First-principles data

Formula	Symmetry	System	Theory	Remark	Result
SrHg3 (0001) surface	P6_3/mmc	5.1 Å film	DFT-PBEsol	-	electronic density of states near the Fermi level (within about 0.2 eV) 0.779 states/eV per atom
Ir2PdSn4	R-3m	(10-11) surface, 3.6 Å film	r²SCAN+D3(BJ)-ATM	doubtful: it includes the strain energy of another functional's geometry	γ_surf 1.1 J m⁻²